Relaxed structures from a DFT study of interstitial Ni at the perfect screw dislocation in GaP (F-43m)

They can include metastable forms and reference structures, such as a clean host or a free molecule. Learned potentials proposed many of the starting structures, and made any amorphous part.

The defect in the dipole's cell (Ga288NiP288, charge +1, net moment 1 μB), relaxed in r2SCAN:
577
Lattice="20.4179 -18.8984 1.9269 19.8643 18.8984 -1.9277 0 0 15.4207" pbc="T T T"
Ga 28.946 9.836 -0.939
P 13.312 8.985 -0.711
P 26.706 9.095 -0.727
Ga 13.306 6.626 -0.644
Ga 15.536 9.787 -0.569
Ga 24.452 13.033 -0.572
P 17.795 5.889 -0.482
P 24.482 5.944 -0.543
Ga 20.015 6.698 -0.467
P 20.008 9.057 -0.506
Ga 22.233 9.865 -0.545
P 15.535 12.148 -0.532
P 22.225 12.226 -0.485
Ga 17.756 12.957 -0.449
Ga 17.822 3.532 -0.343
P 17.735 15.316 -0.305
Ga 19.947 16.137 -0.281
Ga 39.16 0.387 0.028
Ga 28.761 0.5 0.031
P 19.876 18.492 -0.026
Ga 5.567 0.46 0.098
Ga 26.78 -2.736 0.295
Ga 13.573 -2.842 0.367
P 5.478 2.807 0.371
Ga 34.598 3.471 0.408
P 32.371 2.63 0.562
Ga 7.702 3.558 0.609
Ga 11.349 -6.054 0.741
P 11.392 -3.735 0.661
P 7.702 5.93 0.711
P 29.225 -6.655 0.805
Ga 30.082 6.682 0.863
P 9.939 9.047 0.949
P 30.083 9.044 0.94
Ga 9.932 6.677 1.028
P 9.089 -6.703 1.072
Ga 31.449 -5.895 1.161
Ga 27.822 3.665 1.239
P 27.829 5.994 1.166
Ga 12.181 9.787 1.168
Ga 25.59 9.883 1.24
P 31.412 -3.499 1.279
P 12.237 2.681 1.294
P 14.439 5.858 1.326
P 25.591 12.248 1.31
Ga 16.663 6.658 1.423
Ga 23.361 6.729 1.392
P 16.658 9.019 1.375
P 23.36 9.088 1.366
Ga 18.881 9.825 1.422
Ga 14.409 12.934 1.381
P 4.556 -3.501 1.522
Ga 33.666 -2.808 1.539
Ga 6.768 -2.663 1.452
P 10.302 -0.553 1.502
P 25.628 2.796 1.515
Ga 14.451 3.495 1.469
P 21.14 5.919 1.468
P 18.872 12.185 1.473
Ga 21.093 12.994 1.466
P 18.946 2.741 1.62
Ga 21.157 3.561 1.603
P 21.061 15.352 1.619
Ni 27.781 -1.063 1.756
P 33.519 -0.456 1.845
Ga 12.439 0.355 1.844
Ga 25.559 0.444 1.809
P 16.82 -0.435 1.948
P 23.398 -0.388 1.91
Ga 2.203 0.422 1.928
Ga 19.022 0.389 1.896
Ga 35.773 0.359 1.936
P 6.688 -0.324 2.006
P 19.23 -16.155 2.203
Ga 21.446 -15.335 2.218
P 21.328 -3.551 2.204
Ga 16.88 -2.792 2.189
P 19.142 -6.718 2.349
P 14.669 -3.606 2.314
Ga 23.539 -2.733 2.252
P 35.733 2.707 2.292
Ga 4.365 3.588 2.31
P 21.421 -12.974 2.35
Ga 16.94 -12.251 2.393
Ga 23.645 -12.167 2.424
P 16.93 -9.888 2.444
Ga 19.155 -9.081 2.397
Ga 14.681 -5.965 2.442
Ga 21.362 -5.912 2.355
P 14.711 -13.06 2.487
P 23.644 -9.799 2.451
P 25.872 -6.609 2.503
Ga 10.195 -2.801 2.498
Ga 25.871 -8.985 2.579
Ga 28.105 -5.779 2.645
P 28.154 -3.323 2.556
P 8.825 2.887 2.622
Ga 31.252 3.5 2.621
Ga 12.458 -9.111 2.651
P 12.459 -6.755 2.666
P 31.226 5.866 2.721
Ga 8.745 0.565 2.896
Ga 28.951 9.852 2.918
P 11.079 5.875 3.02
P 32.603 -6.753 3.083
Ga 7.964 -5.863 3.06
Ga 28.881 0.6 3.072
P 28.986 2.896 3.114
Ga 11.077 3.501 3.119
Ga 26.709 6.736 3.142
P 13.3 9.019 3.145
P 26.713 9.095 3.139
P 7.987 -3.487 3.22
Ga 13.307 6.651 3.212
Ga 30.368 -2.776 3.308
P 24.485 5.945 3.312
P 20.006 9.051 3.347
Ga 15.531 9.799 3.285
Ga 22.23 9.858 3.309
P 15.525 12.161 3.322
Ga 24.449 13.025 3.277
P 34.818 -3.604 3.443
Ga 24.494 3.589 3.433
P 17.788 5.878 3.373
Ga 20.009 6.691 3.386
P 22.224 12.218 3.367
Ga 17.748 12.965 3.407
Ga 3.41 -2.724 3.506
P 15.587 2.702 3.454
P 22.284 2.776 3.548
Ga 17.807 3.517 3.513
Ga 37.033 -2.791 3.562
P 17.721 15.326 3.553
Ga 19.935 16.143 3.579
P 3.268 -0.378 3.836
P 20.142 -0.408 3.845
P 26.797 -0.374 3.77
P 36.969 -0.433 3.802
Ga 15.626 0.357 3.816
Ga 22.328 0.424 3.816
Ga 39.175 0.388 3.849
P 19.851 18.498 3.842
P 13.38 -0.459 3.917
Ga 5.448 0.428 3.919
Ga 32.604 0.369 3.928
P 22.569 -16.122 4.122
P 18.002 -3.583 4.129
Ga 20.211 -2.764 4.103
Ga 18.095 -15.38 4.159
P 24.692 -3.512 4.234
Ga 13.521 -2.809 4.221
P 5.489 2.799 4.227
P 18.068 -13.019 4.3
Ga 20.293 -12.208 4.285
P 20.282 -9.846 4.326
P 22.496 -6.678 4.305
Ga 18.027 -5.942 4.271
P 30.477 -0.546 4.344
Ga 34.611 3.502 4.283
P 24.763 -12.949 4.357
Ga 15.815 -9.109 4.389
Ga 22.508 -9.042 4.363
P 15.808 -6.75 4.355
Ga 24.72 -5.875 4.397
Ga 26.91 -2.71 4.404
Ga 13.598 -12.267 4.46
Ga 26.987 -12.16 4.526
P 13.592 -9.911 4.529
P 26.987 -9.798 4.53
P 11.276 -3.511 4.497
P 32.393 2.689 4.458
Ga 7.691 3.675 4.503
P 29.225 -6.66 4.65
Ga 11.299 -5.905 4.59
P 7.685 6.007 4.578
Ga 29.218 -9.035 4.74
Ga 30.08 6.67 4.714
P 30.081 9.034 4.789
P 9.939 9.061 4.799
P 9.08 -6.678 4.933
Ga 9.936 6.692 4.877
Ga 31.494 -6.049 5.007
P 27.846 5.922 5.029
P 31.564 -3.731 5.12
Ga 27.847 3.556 5.147
Ga 12.179 9.789 5.056
Ga 25.579 9.887 5.092
P 12.223 2.632 5.177
P 14.431 5.841 5.177
Ga 23.356 6.723 5.247
P 16.655 9.015 5.225
P 23.355 9.083 5.221
P 25.576 12.244 5.168
Ga 6.786 -2.699 5.28
Ga 14.443 3.471 5.331
P 21.136 5.919 5.322
Ga 16.657 6.651 5.276
Ga 18.88 9.824 5.274
P 18.875 12.186 5.323
Ga 14.409 12.927 5.251
Ga 21.098 12.998 5.317
P 4.562 -3.515 5.369
Ga 33.741 -2.837 5.399
P 25.621 2.802 5.366
Ga 8.716 0.523 5.513
P 18.944 2.742 5.47
Ga 21.155 3.562 5.454
P 21.071 15.359 5.468
P 33.8 -0.481 5.721
P 16.814 -0.442 5.743
Ga 19.006 0.387 5.719
Ga 25.666 0.469 5.702
P 6.579 -0.373 5.793
P 23.47 -0.377 5.759
Ga 2.195 0.421 5.814
Ga 35.95 0.369 5.796
Ga 12.348 0.319 5.912
Ga 16.871 -2.796 6.028
P 19.23 -16.157 6.052
Ga 21.445 -15.343 6.067
P 14.662 -3.614 6.137
P 21.339 -3.543 6.064
Ga 23.552 -2.727 6.107
P 35.767 2.709 6.144
P 21.42 -12.982 6.203
P 19.149 -6.711 6.208
Ga 21.371 -5.904 6.212
Ga 4.361 3.584 6.15
Ga 16.948 -12.237 6.252
Ga 23.642 -12.177 6.279
P 16.937 -9.877 6.305
P 23.633 -9.816 6.306
Ga 19.161 -9.073 6.255
Ga 14.678 -5.972 6.283
P 14.722 -13.037 6.355
Ga 25.861 -9.027 6.432
P 25.855 -6.664 6.36
P 28.108 -3.534 6.405
P 8.82 2.763 6.411
Ga 12.455 -9.115 6.473
P 12.451 -6.756 6.462
Ga 28.091 -5.897 6.538
Ga 31.194 3.506 6.511
Ga 10.193 -2.895 6.565
P 30.468 -0.582 6.62
P 31.211 5.872 6.585
Ga 28.946 9.836 6.771
Ga 7.944 -5.876 6.927
Ga 30.36 -2.911 6.928
P 10.288 -0.57 6.907
Ga 11.037 3.502 6.946
P 11.064 5.869 6.868
P 32.598 -6.751 6.996
P 28.973 2.76 7.045
Ga 26.703 6.743 6.97
P 13.31 8.984 6.998
P 26.706 9.094 6.98
P 7.946 -3.514 7.106
Ga 13.305 6.625 7.065
Ga 15.535 9.785 7.141
Ga 24.451 13.033 7.138
P 17.794 5.89 7.227
P 24.484 5.941 7.162
Ga 20.014 6.699 7.241
P 20.007 9.058 7.203
Ga 22.232 9.866 7.162
P 15.535 12.146 7.178
P 22.225 12.227 7.224
P 34.823 -3.612 7.335
P 15.611 2.71 7.314
Ga 24.493 3.583 7.303
Ga 17.755 12.956 7.262
Ga 37.032 -2.793 7.437
Ga 3.423 -2.717 7.356
P 22.278 2.775 7.398
Ga 17.819 3.533 7.366
P 17.737 15.315 7.41
Ga 19.948 16.136 7.432
Ga 32.526 0.322 7.572
Ga 22.316 0.421 7.646
P 3.349 -0.368 7.696
P 20.113 -0.404 7.686
P 26.732 -0.384 7.662
P 36.973 -0.44 7.72
Ga 15.785 0.368 7.666
Ga 39.168 0.388 7.738
P 19.876 18.491 7.687
P 13.636 -0.485 7.754
Ga 5.566 0.458 7.809
P 22.562 -16.121 7.981
Ga 18.113 -15.367 8.016
P 17.986 -3.576 7.98
Ga 20.198 -2.759 7.951
Ga 28.865 0.526 7.951
Ga 20.3 -12.205 8.139
Ga 18.018 -5.937 8.124
P 24.699 -3.519 8.088
Ga 13.57 -2.842 8.076
P 5.477 2.805 8.081
Ga 34.6 3.476 8.122
P 18.079 -13.011 8.155
P 24.763 -12.953 8.215
P 20.286 -9.845 8.181
Ga 15.806 -9.103 8.245
Ga 22.51 -9.042 8.219
P 15.795 -6.741 8.211
P 22.499 -6.68 8.161
Ga 24.724 -5.881 8.249
Ga 26.922 -2.712 8.203
Ga 13.584 -12.25 8.319
P 32.378 2.635 8.281
Ga 7.701 3.554 8.319
Ga 26.982 -12.15 8.412
P 13.573 -9.884 8.385
P 26.986 -9.794 8.401
P 11.39 -3.735 8.37
P 7.702 5.925 8.422
P 29.228 -6.687 8.528
Ga 11.348 -6.054 8.451
Ga 29.23 -9.056 8.614
Ga 30.083 6.688 8.575
Ga 9.934 6.665 8.739
P 9.941 9.031 8.661
P 30.084 9.049 8.651
P 9.088 -6.703 8.781
Ga 31.449 -5.921 8.875
Ga 27.834 3.676 8.949
P 27.829 6.003 8.875
Ga 12.181 9.776 8.882
Ga 25.59 9.882 8.948
P 31.436 -3.527 8.985
P 12.235 2.682 9.004
P 14.437 5.858 9.036
P 25.591 12.248 9.019
Ga 16.662 6.657 9.134
Ga 23.36 6.732 9.096
P 16.657 9.018 9.086
P 23.36 9.091 9.073
Ga 18.881 9.824 9.133
Ga 14.409 12.928 9.093
P 4.555 -3.501 9.232
Ga 33.68 -2.814 9.25
Ga 6.767 -2.663 9.163
P 10.301 -0.552 9.212
P 25.63 2.799 9.221
Ga 14.45 3.496 9.179
P 21.14 5.92 9.175
P 18.872 12.184 9.184
Ga 21.093 12.993 9.177
P 18.944 2.743 9.328
Ga 21.155 3.562 9.309
P 21.062 15.351 9.332
Ga 25.58 0.431 9.519
P 33.55 -0.463 9.554
P 23.403 -0.381 9.614
Ga 2.203 0.42 9.64
Ga 12.438 0.356 9.554
Ga 19.016 0.391 9.603
Ga 35.792 0.36 9.647
P 16.815 -0.434 9.656
P 6.687 -0.325 9.717
P 19.231 -16.155 9.914
Ga 21.446 -15.337 9.928
P 21.327 -3.549 9.909
Ga 16.875 -2.791 9.895
Ga 23.537 -2.729 9.945
P 14.666 -3.605 10.023
P 35.737 2.707 10.003
Ga 4.364 3.584 10.021
P 21.418 -12.978 10.061
Ga 16.942 -12.248 10.104
Ga 23.641 -12.175 10.134
Ga 19.157 -9.079 10.107
P 19.143 -6.717 10.058
Ga 21.363 -5.909 10.062
P 14.714 -13.056 10.199
P 16.932 -9.886 10.155
P 23.636 -9.811 10.162
P 25.864 -6.643 10.219
Ga 14.68 -5.964 10.152
P 28.132 -3.491 10.24
Ga 10.195 -2.801 10.208
Ga 25.861 -9.008 10.291
P 8.825 2.886 10.333
Ga 31.227 3.501 10.334
Ga 12.459 -9.108 10.361
P 12.459 -6.753 10.376
Ga 28.103 -5.871 10.394
P 31.225 5.868 10.432
Ga 8.744 0.565 10.607
Ga 28.892 0.568 10.551
Ga 28.951 9.855 10.628
P 11.078 5.873 10.735
P 32.605 -6.764 10.798
Ga 7.964 -5.863 10.769
P 28.972 2.885 10.831
Ga 11.077 3.499 10.832
Ga 26.71 6.742 10.85
P 26.713 9.1 10.85
P 7.987 -3.487 10.93
Ga 13.307 6.649 10.925
P 13.3 9.016 10.859
Ga 30.344 -2.815 10.967
P 24.482 5.961 11.018
Ga 15.531 9.797 10.998
Ga 22.231 9.857 11.019
P 15.525 12.159 11.035
Ga 24.45 13.024 10.987
Ga 24.489 3.609 11.121
P 17.789 5.878 11.083
Ga 20.01 6.69 11.096
P 20.006 9.05 11.058
P 22.225 12.217 11.078
Ga 17.748 12.964 11.119
P 34.816 -3.611 11.158
Ga 3.41 -2.725 11.218
P 15.587 2.703 11.165
Ga 17.808 3.517 11.223
Ga 37.03 -2.794 11.276
P 22.283 2.782 11.253
P 17.719 15.324 11.267
Ga 19.934 16.142 11.291
P 26.831 -0.335 11.422
P 3.268 -0.379 11.549
P 36.969 -0.437 11.518
Ga 15.625 0.357 11.527
Ga 22.32 0.43 11.511
P 13.38 -0.458 11.628
P 20.137 -0.406 11.55
Ga 5.448 0.427 11.631
Ga 32.6 0.354 11.613
Ga 39.176 0.386 11.564
P 19.85 18.497 11.556
P 22.568 -16.124 11.833
P 17.995 -3.583 11.835
Ga 20.2 -2.762 11.801
Ga 18.097 -15.379 11.87
P 24.686 -3.504 11.93
Ga 13.521 -2.808 11.931
P 30.459 -0.56 11.925
P 5.489 2.798 11.939
P 18.069 -13.018 12.011
Ga 20.293 -12.208 11.996
P 20.281 -9.846 12.036
P 22.495 -6.676 12.013
Ga 18.025 -5.942 11.979
Ga 26.897 -2.675 11.994
Ga 34.605 3.496 11.991
P 24.761 -12.955 12.067
Ga 15.814 -9.109 12.098
Ga 22.507 -9.041 12.073
P 15.807 -6.75 12.065
Ga 24.719 -5.871 12.099
Ga 13.595 -12.266 12.169
Ga 26.985 -12.171 12.238
P 13.592 -9.911 12.24
P 26.984 -9.812 12.241
P 11.277 -3.509 12.207
P 32.385 2.677 12.158
Ga 7.691 3.674 12.216
Ga 11.299 -5.904 12.3
P 7.685 6.005 12.291
P 29.232 -6.71 12.374
Ga 30.078 6.674 12.421
Ga 29.222 -9.07 12.462
P 30.081 9.037 12.5
P 9.94 9.055 12.523
P 9.081 -6.676 12.644
Ga 9.937 6.688 12.596
Ga 31.491 -6.061 12.72
P 27.845 5.932 12.742
P 31.527 -3.741 12.816
Ga 27.84 3.568 12.827
Ga 12.18 9.79 12.769
Ga 25.58 9.888 12.804
P 12.224 2.632 12.89
P 14.433 5.84 12.889
P 16.657 9.014 12.936
P 23.356 9.084 12.933
P 25.576 12.244 12.879
Ga 6.787 -2.7 12.991
Ga 14.444 3.47 13.043
P 21.136 5.92 13.033
Ga 16.658 6.65 12.988
Ga 23.356 6.725 12.959
Ga 18.882 9.823 12.985
P 18.876 12.185 13.033
Ga 14.408 12.928 12.963
Ga 21.099 12.997 13.028
P 4.564 -3.516 13.08
Ga 33.714 -2.85 13.103
P 25.607 2.844 13.064
Ga 8.716 0.523 13.224
Ga 25.645 0.514 13.236
P 18.945 2.742 13.181
Ga 21.156 3.563 13.162
P 21.073 15.358 13.178
P 33.779 -0.491 13.423
Ga 19.008 0.387 13.43
P 6.58 -0.374 13.504
P 16.815 -0.441 13.454
P 23.465 -0.364 13.458
Ga 2.195 0.421 13.526
Ga 35.935 0.361 13.507
Ga 12.35 0.319 13.624
Ga 16.872 -2.795 13.739
P 19.23 -16.159 13.763
Ga 21.445 -15.344 13.778
P 14.662 -3.613 13.848
P 21.318 -3.542 13.762
Ga 23.521 -2.72 13.782
P 21.419 -12.984 13.914
P 19.144 -6.713 13.917
Ga 21.364 -5.906 13.917
P 35.761 2.703 13.852
Ga 4.362 3.586 13.861
Ga 16.945 -12.241 13.963
Ga 23.641 -12.178 13.989
P 16.934 -9.88 14.015
P 23.63 -9.818 14.016
Ga 19.158 -9.075 13.965
Ga 14.678 -5.972 13.993
P 28.093 -3.536 14.028
P 14.719 -13.042 14.064
Ga 25.859 -9.031 14.139
P 25.848 -6.667 14.064
P 8.821 2.763 14.123
Ga 12.455 -9.114 14.182
P 12.451 -6.755 14.172
Ga 28.082 -5.899 14.225
P 30.434 -0.584 14.215
Ga 31.196 3.494 14.205
Ga 10.195 -2.895 14.277
P 31.203 5.862 14.291
Ga 7.944 -5.875 14.638
Ga 30.329 -2.9 14.625
P 10.289 -0.57 14.619
P 11.066 5.869 14.584
P 32.598 -6.749 14.71
Ga 11.038 3.501 14.66
Ga 26.702 6.745 14.683
P 7.948 -3.513 14.818
P 28.951 2.764 14.754
P 34.807 -3.611 15.043
P 15.613 2.709 15.026
Ga 24.488 3.587 15.012
Ga 37.021 -2.794 15.146
Ga 3.424 -2.717 15.066
P 22.277 2.777 15.111
P 26.589 -0.396 15.281
Ga 32.495 0.317 15.263
P 3.351 -0.367 15.407
P 20.118 -0.403 15.398
P 36.961 -0.441 15.432
Ga 15.787 0.367 15.378
Ga 22.321 0.424 15.352
P 13.638 -0.486 15.465
P 22.562 -16.12 15.692
Ga 18.109 -15.372 15.726
P 17.987 -3.576 15.692
Ga 20.199 -2.758 15.663
Ga 20.296 -12.209 15.85
Ga 18.017 -5.938 15.835
P 24.614 -3.548 15.772
P 18.075 -13.016 15.865
P 24.764 -12.949 15.926
P 20.281 -9.85 15.891
Ga 22.504 -9.049 15.929
P 15.794 -6.743 15.922
P 22.483 -6.691 15.869
Ga 13.579 -12.257 16.028
Ga 15.803 -9.106 15.955
Ga 24.705 -5.904 15.951
Ga 26.983 -12.144 16.123
P 13.57 -9.889 16.095
P 26.987 -9.785 16.11
Ga 29.225 -9.035 16.326
